First-principles data

r2SCAN ΔSCF on r2SCAN+rVV10 geometries predicts that a C atom (bonded to H, N and C) of intact adsorbed pyrrole on dried amorphous SiO2, with strained, exposed Si and 1.4 free OH per nm² (coverage 0.69 per nm²) (remark: not checked against measurements; one small patch, and a learned potential made the glass; the surface is metastable, as it has a lower form) has an initial-state part of the C 1s shift (relative to C bonded to H, N and C in gaseous pyrrole) of 2.87 eV.